DFT results

Within r2SCAN, EuCo2P2 in I4/mmm is found to have a formation energy per atom of -0.91 eV per atom.

RuIrP in Pnma was studied in PBEsol, where its net magnetic moment μ equals 0.00 Bohr magnetons per atom.